| formula | case | theory | remark | result |
|---|---|---|---|---|
| (101)-oriented alpha-cristobalite SiO2 with 4.9 Q3 Si-OH surface sites per nm² | band of the twist of SiH2 bonded to I and O (mixed with the rock of SiH2 bonded to I and O; one mode per cell) at the reacting site before the step O-SiH2I* + H2O → O-SiH2(OH)* + HI (earlier: SiH2I2 binds at O-H and loses I as HI), 1.6 nm² cell | GGA-PBEsol | not checked against measurements; rough, from few k-points | IR intensity per cell summed over both in-plane directions 35 km/mol |
| SiCl4 on bare TiO2 anatase (001) | coverage 0.78 per nm², intact | RPBE-D3//r2SCAN+rVV10 | not checked against measurements; the real surface's reconstruction is left out; at best metastable, as a reacted form is lower in r2SCAN+rVV10 | adsorption energy, defined as E(adsorbate/surface) − E(surface) − E(free adsorbate) -1.34 eV |